First-principles data

## orthorhombic TiFeSi2 (Pbam), (0 1 0) slab
DFT-r2SCAN results
surface energy: 2.14 J m⁻²

## tetragonal Tl2BaCdBr2F4 (P4/nmm)
DFT-HSE06 results
computed VBM–CBM gap: 3.49 eV

## tetragonal Y2Ru2In (P4/mbm), (2 0 1) slab
RPBE results
nitrogen adsorption energy calculated with the RPBE functional: -1.20 eV

## cubic K3BiO3 (P213)
DFT-r2SCAN results
calculated density: 4.23 g/cm3
energy relative to competing phases: 10 meV per atom
E_coh per atom: 3.42 eV per atom

## monoclinic CuGeSiP3 (Cc)
DFT-r2SCAN results
formation energy: -0.21 eV per atom

## monoclinic CuSn2As3 (Cc)
r²SCAN+rVV10 results
calculated density: 5.77 g/cm3
energy relative to competing phases: -27 meV per atom
E_coh per atom: 3.47 eV per atom
total density of states (TDOS) at E_F: 0.01 per eV per atom

## Ba3SrGe2 (P-62m)
DFT-r2SCAN results
computed VBM–CBM gap: 0.00 eV

## tetragonal Ba2Sr2Hf3Nb4O15 (P4/mmm), (2 0 1) slab
DFT-r2SCAN results
surface energy: 1.49 J m⁻²

## hexagonal Hf3V2Si3 (P63/mcm), (10-11) slab
DFT-r2SCAN results
surface energy: 2.41 J m⁻²

## melilite-type Ba2ZnGe2OS6
DFT-r2SCAN results
compression modulus: 46 GPa

## hexagonal Zr12Ge5C8 (P-62m)
DFT-r2SCAN results
formation energy: -0.91 eV per atom

## orthorhombic ZnBeTe2 (Pmn21)
DFT-r2SCAN results
clamped-ion permittivity ε_∞ computed with the r2SCAN functional: 7.25